r²SCAN+rVV10 gives a freestanding (011)-oriented HfO2 thin film 8 cation layers thick, cut from the ferroelectric orthorhombic Pca2_1 phase (polar axis c, with 1 × (Cl⁻ added on the positive face and H⁺ added on the negative face) per 37 Å² cell) (remark: not checked against measurements; rough, as the bare film leaves this phase) a reaction energy relative to the bare film per pair of charges added to the surfaces, with uptake of HCl (negative if favorable) of -1.902 eV. LDA on r²SCAN+rVV10 geometries predicts that a freestanding (011)-oriented Hf0.5Zr0.5O2 thin film 8 cation layers thick, cut from the ferroelectric orthorhombic Pca2_1 phase (polar axis c, Hf and Zr in alternate planes, with 1 × (NH2⁻ added on the positive face and H⁺ added on the negative face) per 37 Å² cell) (remark: not checked against measurements; rough, as the bare film leaves this phase) has a reaction energy relative to the bare film per pair of charges added to the surfaces, with uptake of NH3 (negative if favorable) of -0.697 eV. LDA on r²SCAN+rVV10 geometries gives a freestanding (011)-oriented ZrO2 thin film 8 cation layers thick, cut from the ferroelectric orthorhombic Pca2_1 phase (polar axis c, with 4 H2O taken up on each face and 1 × (H⁺ taken off on the positive face and H⁺ added on the negative face) per 38 Å² cell) (remark: not checked against measurements; rough, as the bare film leaves this phase) a total adsorption energy E_ads of H2O per cell, referenced to the clean film (negative = exothermic) of -11.320 eV.